Relaxed structures from a DFT study of these cases:
- Au on Si's site with added H near the interface of SiO2 on Si(001)
- Au on Si's site near the interface of SiO2 on Si(001)

They can include metastable forms and reference structures, such as a clean host or a free molecule. Learned potentials proposed many of the starting structures, and made any amorphous part.

A periodic cell (AuH7O86Si165, charge +2), relaxed in r2SCAN:
259
Lattice="12.1738 0 0 0 12.1738 0 -0.3008 0.1299 29.8115" pbc="T T T"
O 0.965 8.343 0.01
O 5.97 6.088 0.104
Si 9.364 11.266 0.098
O 3.806 1.41 0.216
Si 2.462 8.967 0.39
Si 2.253 0.949 0.519
O 10.409 10.09 0.469
Si 4.48 5.571 0.624
Si 11.725 7.69 0.621
Si 7.115 10.588 0.61
Si 5.287 1.946 0.68
Si 11.9 3.933 0.713
Si 7.461 6.637 0.656
Si 9.551 3.299 0.878
O 9.893 0.304 1.022
Si 2.318 11.006 1.677
Si 3.518 7.361 1.825
Si 6.11 0.099 1.911
Si 1.106 2.46 1.937
Si 7.201 8.613 1.92
Si 10.899 9.449 1.916
Si 8.411 4.983 2.026
Si 12.1 5.883 1.988
Si 4.818 3.758 2.067
Si 9.659 1.409 2.207
Si 0.51 10.436 3.148
Si 4.17 11.584 3.129
Si 5.327 8.032 3.23
Si 2.912 3.163 3.298
Si 1.763 6.664 3.251
Si 9.033 9.114 3.323
Si 7.797 0.709 3.42
Si 11.575 1.808 3.437
Si 6.64 4.305 3.401
Si 10.239 5.575 3.379
Si 1.122 8.575 4.539
Si 3.541 1.244 4.551
Si 5.988 6.2 4.635
Si 4.744 9.831 4.616
Si 10.871 3.7 4.69
Si 2.358 4.936 4.717
Si 8.436 10.988 4.666
Si 12.117 12.132 4.709
Si 7.201 2.5 4.782
Si 9.646 7.366 4.755
Si 1.773 0.632 5.998
Si 5.324 1.861 6.008
Si 0.514 4.33 6.037
Si 4.196 5.551 6.027
Si 11.515 7.999 6.011
Si 2.927 9.184 5.963
Si 6.58 10.398 5.998
Si 10.256 11.587 6.038
Si 9.06 3.088 6.071
Si 7.794 6.757 6.052
Si 5.977 0.051 7.372
Si 9.665 1.256 7.406
Si 1.134 2.474 7.357
Si 4.771 3.7 7.375
Si 8.428 4.925 7.404
Si 12.095 6.161 7.382
Si 3.562 7.378 7.366
Si 7.187 8.589 7.392
Si 10.87 9.787 7.409
Si 2.352 10.997 7.369
Si 7.812 0.659 8.731
Si 11.499 1.884 8.745
Si 2.951 3.089 8.723
Si 6.603 4.279 8.746
Si 10.269 5.545 8.742
Si 1.748 6.75 8.733
Si 9.018 9.184 8.747
Si 0.522 10.438 8.74
Si 4.16 11.607 8.737
Si 5.376 7.957 8.762
Si -0.078 0.085 10.125
Si 3.558 1.273 10.097
Si 7.236 2.481 10.116
Si 10.899 3.729 10.114
Si 2.37 4.918 10.09
Si 6.003 6.109 10.113
Si 9.593 7.34 10.094
Si 1.115 8.586 10.055
Si 4.782 9.797 10.1
Si 8.416 11.019 10.099
Si 5.399 1.851 11.445
Si 11.43 8.01 11.387
Si 2.927 9.163 11.418
Si 10.239 11.669 11.447
Si 1.747 0.693 11.495
Si 9.072 3.126 11.472
Si 0.591 4.308 11.486
Si 4.182 5.456 11.492
Si 7.81 6.695 11.515
Si 6.593 10.402 11.47
Si -0.108 6.211 12.704
Si 3.57 7.348 12.741
Si 5.995 0.059 12.835
Si 9.681 1.325 12.833
Si 7.148 8.545 12.797
Si 10.783 9.81 12.752
Si 2.32 10.976 12.774
Si 1.198 2.519 12.929
Si 4.846 3.638 12.867
Si 8.47 4.887 12.919
Si 8.958 9.212 14.124
Si 0.461 10.349 14.076
Si 4.146 11.523 14.13
Si 7.831 0.76 14.168
Si 11.504 1.917 14.234
Si 10.392 5.562 14.22
Au 1.682 6.7 14.167
Si 5.329 7.933 14.204
Si 3.108 2.963 14.316
Si 6.621 4.223 14.303
Si 9.706 7.437 15.445
Si 8.353 11.074 15.44
H 2.77 6.081 15.501
Si 5.985 6.127 15.528
Si 0.948 8.576 15.519
Si -0.116 12.161 15.458
Si 10.974 3.747 15.645
Si 4.77 9.762 15.556
Si 3.605 1.033 15.659
Si 7.175 2.388 15.775
Si 2.797 4.596 15.984
Si 7.951 6.602 16.677
Si 2.824 9.257 16.787
Si 6.437 10.925 16.8
Si 10.243 11.457 16.756
Si 8.93 3.569 16.91
Si 11.2 8.503 16.934
Si 1.777 12.204 16.85
Si 5.548 1.048 17.032
Si 0.715 4.28 17.021
O 8.329 5.079 17.131
Si 4.6 5.393 17.284
O 10.677 9.985 17.338
O 2.259 10.701 17.311
O 0.484 5.762 17.643
H 9.985 0.204 17.893
O 7.822 7.618 17.94
H 5.358 4.349 18.029
O 3.065 8.241 18.055
O 6.915 10.167 18.182
O 1.301 0.681 18.259
O 0.917 3.253 18.266
O 9.274 3.113 18.439
O 11.378 7.832 18.399
Si 4.189 7.25 18.711
Si 11.764 6.34 18.868
Si 7.029 8.692 18.852
O 10.427 5.456 18.987
O 5.516 8.14 18.987
Si 1.567 2.029 19.104
Si 4.593 1.353 19.232
O 3.181 2.204 19.224
Si 9.713 4.152 19.623
O 4.3 12.023 19.799
O 5.603 2.149 20.211
O 0.465 6.352 20.198
O 3.725 6.737 20.193
O 7.836 8.821 20.234
O 8.429 4.657 20.434
O 0.801 1.911 20.517
O 10.803 3.413 20.517
H 2.132 10.992 20.616
O 6.083 5.739 20.804
O 7.993 1.478 21.057
O 8.712 11.155 21.13
Si 3.462 11.389 21.072
O 10.581 0.874 21.152
Si 11.544 2.18 21.23
H 2.449 7.967 21.18
Si 4.729 6.364 21.442
Si 6.556 2.042 21.522
Si 7.292 4.941 21.529
Si 8.132 9.71 21.561
Si 9.096 0.452 21.655
Si 0.563 6.947 21.7
O 4.229 10.105 21.684
O 1.735 8.048 21.821
O 6.747 3.533 22.118
O 11.335 7.646 22.068
O 3.359 0.366 22.205
O 5.091 7.712 22.235
O 4.027 5.247 22.362
O 6.737 9.836 22.352
O 9.218 9.044 22.527
O 5.872 1.087 22.645
Si 5.249 9.276 22.616
O 0.796 5.662 22.654
O 11.777 2.642 22.758
O 7.797 5.861 22.761
Si 4.345 1.144 23.22
O 3.906 2.692 23.185
O 9.98 4.582 23.209
Si 10.411 8.244 23.237
O 9.001 0.562 23.268
Si 3.885 4.233 23.618
Si 10.998 3.517 23.878
Si 8.967 5.665 23.864
O 9.752 7.049 24.121
Si 1.08 5.305 24.198
O 11.306 9.16 24.233
O 4.975 9.448 24.209
O 2.463 4.505 24.323
O 11.273 0.242 24.462
Si 9.827 0.949 24.594
O 4.248 0.452 24.686
O 5.052 4.509 24.713
O 10.082 2.535 24.77
O -0.09 4.327 24.76
O 1.133 6.675 25.036
O 1.688 12.012 24.955
O 4.808 7.059 25.139
O 8.382 5.125 25.261
Si 5.433 8.515 25.459
O 7.061 8.499 25.601
Si 0.21 12.174 25.598
Si 3.078 0.114 25.755
Si 11.182 9.397 25.84
O 9.032 0.458 25.889
Si 4.95 5.631 25.876
O 9.586 9.449 26.09
O -0.244 10.771 26.308
Si 1.11 7.391 26.481
O 2.258 8.533 26.504
O 0.302 1.341 26.551
Si 8.073 9.273 26.609
O 2.903 1.41 26.724
Si 7.749 5.078 26.736
O 11.859 8.154 26.651
O 3.3 11.02 26.73
O 3.678 5.277 26.789
O 6.284 5.757 26.77
O 7.444 10.752 26.828
O 4.818 8.985 26.887
O 7.457 3.552 27.168
Si 3.321 9.493 27.246
Si 8.26 12.102 27.178
Si 1.546 1.949 27.435
O 1.74 3.567 27.612
O 1.374 6.227 27.601
O 7.247 1.033 27.769
Si 2.464 5.024 27.81
O 8.738 5.865 27.762
O 8.177 8.475 28.013
Si 7.272 2.522 28.386
O 9.321 11.752 28.353
Si 8.739 7.154 28.772
O 3.018 9.4 28.843
O 1.259 1.235 28.871
H -0.164 4.308 29.121
O 5.88 2.639 29.231
H 6.018 10.497 29.186
O 8.544 2.8 29.344
O 3.138 5.166 29.287
O 10.266 7.421 29.323

A periodic cell (AuH7O86Si165, charge -1, net moment 1 μB), relaxed in r2SCAN:
259
Lattice="12.1738 0 0 0 12.1738 0 -0.3008 0.1299 29.8115" pbc="T T T"
O 5.981 6.061 0.093
Si 9.366 11.241 0.104
O 3.82 1.381 0.198
Si 2.47 8.943 0.399
Si 2.27 0.916 0.532
O 10.428 10.085 0.471
Si 4.492 5.545 0.635
Si 11.736 7.67 0.627
Si 7.122 10.557 0.623
Si 5.297 1.914 0.692
Si 11.917 3.902 0.725
Si 7.467 6.609 0.669
Si 9.569 3.279 0.887
O 9.882 0.305 0.993
Si 2.33 10.974 1.674
Si 3.526 7.333 1.82
Si 6.121 0.071 1.917
Si 1.126 2.426 1.94
Si 7.211 8.58 1.928
Si 10.916 9.424 1.917
Si 8.422 4.958 2.03
Si 12.111 5.861 1.977
Si 4.83 3.728 2.065
Si 9.669 1.387 2.209
Si 4.181 11.552 3.14
Si 5.333 8.001 3.238
Si 0.523 10.407 3.159
Si 2.927 3.132 3.31
Si 1.773 6.633 3.256
Si 9.048 9.084 3.324
Si 7.813 0.68 3.426
Si 11.592 1.771 3.437
Si 6.652 4.276 3.406
Si 10.256 5.547 3.382
Si 1.131 8.54 4.541
Si 3.552 1.211 4.556
Si 6 6.17 4.64
Si 4.756 9.796 4.625
Si 10.888 3.666 4.683
Si 2.372 4.908 4.719
Si 8.447 10.952 4.663
Si -0.042 12.1 4.716
Si 7.214 2.472 4.782
Si 9.659 7.336 4.757
Si 1.786 0.599 6.011
Si 5.339 1.826 6.014
Si 0.527 4.296 6.043
Si 4.209 5.519 6.038
Si 11.528 7.963 6.02
Si 2.936 9.147 5.972
Si 6.599 10.363 6.007
Si 10.266 11.545 6.04
Si 9.078 3.058 6.069
Si 7.807 6.728 6.058
Si 9.675 1.214 7.394
Si 1.147 2.443 7.362
Si 4.784 3.664 7.379
Si 8.446 4.889 7.4
Si -0.067 6.125 7.39
Si 3.571 7.344 7.378
Si 7.205 8.554 7.406
Si 10.883 9.75 7.418
Si 2.362 10.959 7.378
Si 5.988 12.189 7.377
Si 7.826 0.628 8.734
Si 11.497 1.845 8.738
Si 2.958 3.067 8.735
Si 6.622 4.254 8.742
Si 10.276 5.514 8.749
Si 1.758 6.714 8.749
Si 4.176 11.563 8.748
Si 5.392 7.929 8.769
Si 9.041 9.139 8.769
Si 0.536 10.39 8.758
Si -0.069 0.05 10.123
Si 3.559 1.236 10.093
Si 7.245 2.45 10.118
Si 10.909 3.682 10.101
Si 2.375 4.88 10.111
Si 6.009 6.07 10.109
Si 9.637 7.303 10.132
Si 1.124 8.543 10.088
Si 4.775 9.753 10.122
Si 8.432 10.988 10.105
Si 5.396 1.832 11.442
Si 11.477 7.921 11.45
Si 1.75 0.654 11.502
Si 9.077 3.105 11.472
Si 0.558 4.292 11.479
Si 4.197 5.477 11.488
Si 7.818 6.668 11.508
Si 2.945 9.097 11.455
Si 6.604 10.374 11.468
Si 10.257 11.626 11.458
Si 9.695 1.301 12.833
Si 4.826 3.63 12.841
Si 0.024 6.141 12.802
Si 3.505 7.267 12.819
Si 7.17 8.523 12.803
Si 10.83 9.767 12.763
Si 2.315 10.931 12.777
Si 5.989 12.207 12.826
Si 1.192 2.497 12.907
Si 8.472 4.87 12.929
Si 7.827 0.745 14.149
Si 8.986 9.189 14.114
Si 0.465 10.352 14.116
Si 4.138 11.504 14.127
Si 11.505 1.919 14.242
Si 10.403 5.561 14.184
Si 5.324 7.928 14.154
Si 3.088 2.979 14.293
Si 6.598 4.213 14.276
Au 1.713 6.657 14.387
Si 8.35 11.058 15.416
Si 5.982 6.138 15.496
Si 9.747 7.433 15.461
Si -0.117 12.16 15.452
Si 3.596 1.06 15.612
Si 10.966 3.76 15.631
Si 0.951 8.617 15.602
Si 4.728 9.728 15.551
Si 7.173 2.386 15.749
H 2.72 6.522 15.736
Si 2.672 4.746 15.769
Si 7.956 6.592 16.637
Si 10.224 11.472 16.743
Si 1.784 0.092 16.831
Si 2.76 9.361 16.836
Si 6.416 10.895 16.753
Si 8.929 3.565 16.877
Si 5.542 1.03 16.983
Si 0.724 4.331 16.973
Si 11.215 8.565 16.957
O 8.32 5.07 17.131
Si 4.469 5.445 17.157
O 10.595 10.012 17.398
O 2.399 10.86 17.415
O 0.433 5.802 17.614
H 9.944 0.257 17.848
H 5.166 4.382 17.945
O 7.813 7.598 17.92
O 3.048 8.359 18.132
O 1.248 0.795 18.204
O 6.89 10.152 18.159
O 0.986 3.383 18.291
O 9.266 3.113 18.424
O 11.342 7.87 18.438
Si 4.151 7.28 18.657
Si 11.734 6.368 18.842
Si 7.016 8.674 18.81
O 10.401 5.478 19.006
O 5.515 8.105 18.998
Si 1.577 2.104 19.072
Si 4.61 1.349 19.185
O 3.194 2.191 19.243
Si 9.695 4.156 19.595
O 4.345 12.029 19.813
O 5.621 2.145 20.181
O 0.446 6.342 20.179
O 3.71 6.723 20.153
O 7.83 8.817 20.202
O 8.416 4.639 20.435
O 0.803 1.956 20.493
O 10.77 3.416 20.517
H 2.144 11.004 20.575
O 6.073 5.725 20.796
Si 3.471 11.392 21.042
O 10.593 0.87 21.147
O 8.001 1.472 21.065
H 2.419 7.961 21.12
O 8.719 11.146 21.126
Si 11.544 2.193 21.199
Si 4.708 6.36 21.393
Si 6.551 2.034 21.496
Si 7.277 4.926 21.516
Si 8.124 9.696 21.523
Si 9.108 0.444 21.643
Si 0.554 6.932 21.669
O 4.214 10.101 21.681
O 1.743 8.016 21.805
O 6.733 3.519 22.115
O 11.334 7.64 22.062
O 3.344 0.347 22.204
O 5.075 7.698 22.212
O 4.013 5.243 22.332
O 6.731 9.823 22.326
O 9.203 9.027 22.506
O 5.864 1.075 22.622
O 0.776 5.654 22.642
Si 5.243 9.261 22.587
O 11.775 2.639 22.74
O 7.781 5.84 22.76
Si 4.34 1.132 23.197
O 3.901 2.681 23.169
O 9.972 4.57 23.208
Si 10.396 8.232 23.218
O 9.017 0.541 23.261
Si 3.88 4.228 23.582
Si 10.998 3.506 23.862
Si 8.955 5.65 23.856
O 9.739 7.037 24.106
Si 1.077 5.294 24.178
O 11.287 9.149 24.222
O 4.984 9.431 24.189
O 2.459 4.492 24.295
O 11.291 0.232 24.456
Si 9.841 0.932 24.585
O 4.251 0.446 24.672
O -0.091 4.316 24.749
O 5.046 4.502 24.683
O 10.091 2.519 24.762
O 1.141 6.66 25.024
O 1.696 11.991 24.951
O 4.806 7.046 25.124
O 8.381 5.11 25.259
Si 5.435 8.501 25.441
O 7.063 8.483 25.594
Si 0.22 12.156 25.596
Si 3.089 12.271 25.745
Si 11.179 9.376 25.83
O 9.056 0.432 25.884
Si 4.945 5.615 25.855
O 9.587 9.424 26.094
O -0.243 10.749 26.295
Si 1.119 7.371 26.472
O 2.263 8.516 26.493
O 0.316 1.316 26.554
O 11.865 8.133 26.631
Si 8.07 9.255 26.612
O 2.912 1.39 26.717
Si 7.747 5.069 26.737
O 6.278 5.741 26.75
O 3.311 10.999 26.715
O 3.673 5.254 26.763
O 7.448 10.741 26.807
O 4.821 8.968 26.87
O 7.456 3.545 27.174
Si 3.325 9.474 27.246
Si 8.274 12.083 27.174
Si 1.561 1.922 27.447
O 1.753 3.543 27.605
O 1.381 6.203 27.586
O 7.269 1.027 27.749
Si 2.475 5.002 27.807
O 8.733 5.866 27.751
O 8.167 8.46 28.014
O 9.323 11.714 28.347
Si 7.287 2.508 28.395
Si 8.74 7.143 28.786
O 3.023 9.378 28.834
O 1.277 1.201 28.871
H -0.16 4.272 29.126
O 5.894 2.605 29.232
H 6.037 10.471 29.189
O 8.566 2.79 29.336
O 3.16 5.148 29.27
O 10.272 7.416 29.311
O 0.675 8.449 29.803

A periodic cell (AuH7O86Si165, charge +2), relaxed in r2SCAN:
259
Lattice="12.1738 0 0 0 12.1738 0 -0.3008 0.1299 29.8115" pbc="T T T"
O 0.965 8.335 0.013
O 5.973 6.081 0.109
Si 9.361 11.258 0.107
O 3.808 1.402 0.221
Si 2.461 8.96 0.397
Si 2.256 0.941 0.527
O 10.407 10.085 0.479
Si 4.483 5.564 0.63
Si 11.724 7.684 0.628
Si 7.113 10.579 0.621
Si 5.29 1.937 0.688
Si 11.901 3.924 0.724
Si 7.464 6.629 0.664
Si 9.552 3.291 0.888
O 9.885 0.3 1.026
Si 2.318 10.997 1.683
Si 3.519 7.352 1.829
Si 6.11 0.091 1.921
Si 1.107 2.45 1.945
Si 7.202 8.604 1.931
Si 10.899 9.441 1.925
Si 8.41 4.974 2.035
Si 12.098 5.876 1.994
Si 4.819 3.749 2.073
Si 9.657 1.401 2.216
Si 4.169 11.575 3.14
Si 5.327 8.021 3.239
Si 0.51 10.428 3.157
Si 2.912 3.155 3.307
Si 1.763 6.655 3.257
Si 9.034 9.107 3.335
Si 7.797 0.7 3.433
Si 11.574 1.799 3.446
Si 6.639 4.296 3.411
Si 10.239 5.567 3.389
Si 1.121 8.565 4.547
Si 3.54 1.236 4.561
Si 5.987 6.19 4.647
Si 4.744 9.82 4.626
Si 10.87 3.691 4.699
Si 2.357 4.928 4.724
Si 8.436 10.98 4.681
Si 12.116 12.123 4.719
Si 7.199 2.491 4.795
Si 9.644 7.356 4.766
Si 1.771 0.624 6.009
Si 5.32 1.85 6.022
Si 0.512 4.322 6.047
Si 4.194 5.541 6.038
Si 11.515 7.988 6.019
Si 2.926 9.173 5.972
Si 6.58 10.385 6.012
Si 9.058 3.083 6.085
Si 7.793 6.747 6.068
Si 10.257 11.58 6.052
Si 5.971 0.037 7.385
Si 9.668 1.252 7.421
Si 1.134 2.467 7.369
Si 4.768 3.691 7.388
Si 8.426 4.916 7.422
Si 12.094 6.152 7.394
Si 3.559 7.367 7.378
Si 7.185 8.576 7.411
Si 10.869 9.774 7.418
Si 2.348 10.986 7.378
Si 7.809 0.651 8.737
Si 2.947 3.082 8.738
Si 1.746 6.74 8.747
Si 0.519 10.424 8.748
Si 11.501 1.887 8.765
Si 6.594 4.274 8.762
Si 10.271 5.537 8.76
Si 5.371 7.944 8.779
Si 9.023 9.169 8.763
Si 4.154 11.588 8.751
Si -0.082 0.073 10.128
Si 3.555 1.26 10.104
Si 7.234 2.472 10.123
Si 10.914 3.735 10.146
Si 2.369 4.91 10.108
Si 5.992 6.098 10.138
Si 9.6 7.328 10.118
Si 1.109 8.575 10.07
Si 4.763 9.774 10.124
Si 8.411 11.008 10.102
Si 11.441 7.991 11.418
Si 10.231 11.665 11.449
Si 1.741 0.679 11.495
Si 5.397 1.837 11.452
Si 9.07 3.122 11.477
Si 0.602 4.333 11.532
Si 4.168 5.45 11.525
Si 7.809 6.685 11.527
Si 2.912 9.125 11.454
Si 6.586 10.389 11.468
Si 10.769 9.803 12.748
Si 9.674 1.32 12.835
Si -0.01 6.261 12.79
Si 3.503 7.303 12.815
Si 7.128 8.535 12.799
Si 2.312 10.962 12.777
Si 5.989 12.213 12.836
Si 1.208 2.506 12.928
Si 4.829 3.615 12.876
Si 8.478 4.878 12.93
Si 8.94 9.208 14.114
Si 0.439 10.362 14.072
Si 4.147 11.49 14.13
Si 7.825 0.746 14.166
Si 11.502 1.915 14.226
Si 10.415 5.571 14.214
Si 5.314 7.918 14.208
Si 3.102 2.91 14.334
Si 6.612 4.214 14.3
Au 1.778 6.535 14.405
Si 9.673 7.427 15.435
Si 8.345 11.063 15.441
Si 5.969 6.116 15.525
Si 0.956 8.554 15.454
Si -0.129 12.165 15.455
Si 3.61 0.998 15.649
Si 10.952 3.737 15.644
Si 4.76 9.74 15.569
Si 2.707 4.743 15.734
Si 7.157 2.376 15.765
Si 7.929 6.582 16.685
Si 2.791 9.266 16.78
Si 6.431 10.91 16.8
Si 10.236 11.452 16.756
Si 1.77 12.207 16.834
Si 8.906 3.547 16.902
Si 0.789 4.147 16.914
Si 11.19 8.513 16.865
Si 5.544 1.029 17.027
O 8.327 5.064 17.148
H 1.006 6.439 17.083
Si 4.457 5.418 17.174
O 10.686 9.978 17.339
O 2.226 10.704 17.325
O 0.584 5.758 17.654
H 9.976 0.186 17.903
H 5.126 4.309 17.919
O 7.822 7.592 17.958
O 2.999 8.239 18.058
O 1.287 0.733 18.221
O 6.92 10.152 18.18
O 0.953 3.322 18.305
O 11.412 7.799 18.327
O 9.249 3.077 18.432
Si 4.153 7.243 18.671
Si 7.008 8.674 18.843
O 10.506 5.361 18.899
Si 11.741 6.354 18.905
O 5.486 8.131 18.931
Si 1.582 2.046 19.104
Si 4.604 1.34 19.225
O 3.193 2.194 19.24
Si 9.716 4.11 19.6
O 4.309 12.01 19.796
O 5.622 2.13 20.202
O 0.456 6.36 20.206
O 3.727 6.723 20.167
O 7.794 8.801 20.24
O 8.474 4.715 20.405
O 0.805 1.909 20.509
O 10.792 3.382 20.513
H 2.128 11.013 20.618
O 6.103 5.746 20.778
O 8.015 1.462 21.054
O 8.716 11.133 21.128
Si 3.465 11.388 21.07
O 10.597 0.844 21.157
Si 11.549 2.158 21.23
H 2.468 7.962 21.185
Si 4.74 6.358 21.413
Si 6.577 2.037 21.509
Si 7.318 4.955 21.5
Si 8.113 9.696 21.558
Si 9.107 0.427 21.657
Si 0.567 6.963 21.718
O 4.213 10.091 21.68
O 1.739 8.062 21.806
O 6.788 3.537 22.074
O 11.335 7.66 22.06
O 3.383 0.364 22.205
O 5.092 7.707 22.212
O 4.045 5.239 22.337
O 6.723 9.844 22.355
O 9.196 9.017 22.521
O 5.893 1.101 22.65
Si 5.239 9.269 22.611
O 0.796 5.671 22.654
O 7.811 5.862 22.745
O 11.783 2.635 22.751
Si 4.364 1.147 23.22
O 3.918 2.693 23.174
O 9.983 4.571 23.206
Si 10.4 8.241 23.238
O 9.011 0.538 23.269
Si 3.897 4.234 23.601
Si 11.002 3.506 23.874
Si 8.97 5.655 23.861
O 9.765 7.034 24.117
Si 1.086 5.301 24.197
O 11.295 9.161 24.228
O 4.965 9.434 24.205
O 2.472 4.507 24.299
O 11.285 0.237 24.46
Si 9.835 0.934 24.595
O 4.258 0.457 24.687
O 5.06 4.51 24.699
O 10.085 2.522 24.763
O -0.082 4.318 24.751
O 1.139 6.67 25.035
O 1.698 12.006 24.956
O 4.805 7.052 25.137
O 8.377 5.118 25.256
Si 5.429 8.508 25.458
O 7.058 8.497 25.599
Si 0.219 12.167 25.599
Si 3.088 0.112 25.756
Si 11.18 9.392 25.839
O 9.046 0.444 25.893
Si 4.95 5.624 25.872
O 9.584 9.439 26.091
O -0.241 10.762 26.304
Si 1.114 7.387 26.482
O 2.256 8.533 26.503
O 0.31 1.332 26.553
O 11.859 8.145 26.642
Si 8.069 9.268 26.612
O 2.909 1.407 26.726
Si 7.749 5.075 26.736
O 3.31 11.017 26.729
O 3.677 5.26 26.778
O 6.283 5.753 26.766
O 7.445 10.749 26.826
O 4.816 8.977 26.887
O 7.459 3.551 27.173
Si 3.321 9.49 27.25
Si 8.265 12.096 27.182
Si 1.552 1.941 27.442
O 1.742 3.561 27.613
O 1.38 6.221 27.598
O 7.255 1.032 27.765
Si 2.469 5.016 27.81
O 8.739 5.867 27.756
O 8.172 8.47 28.015
Si 7.276 2.519 28.392
O 9.32 11.74 28.359
Si 8.739 7.15 28.776
O 3.015 9.395 28.845
O 1.265 1.226 28.875
H -0.164 4.298 29.131
O 5.884 2.627 29.236
H 6.016 10.488 29.197
O 8.548 2.798 29.348
O 3.148 5.162 29.283
O 10.266 7.419 29.325
